According to GGA-PBEsol, RbBeSb (P-6m2, hexagonal) has a mh* (harmonic average over directions) of 0.306 m_0, a Hill shear modulus of 23.47 GPa, a Hill Young's modulus EH of 56.81 GPa, an elastic tensor component C11 of 92.06 GPa and an elastic tensor component C12 of 24.50 GPa.
At the GGA-PBEsol level, ordered Sc0.25Ga0.5Al0.25N (P-42m, tetragonal) shows a mh* (harmonic average over directions) of 1.615 m_0, a Hill shear modulus of 74.11 GPa, a Hill Young's modulus EH of 195.1 GPa, an elastic tensor component C11 of 238.3 GPa and an elastic tensor component C12 of 150.2 GPa.
At the TASK level, PbB2ZrO6 (R-3) shows a mh* (harmonic average over directions) of 3.146 m_0.
According to r²SCAN, ordered Cs0.5Rb0.5CaP (P4mm, tetragonal) has a mh* (harmonic average over directions) of 0.950 m_0.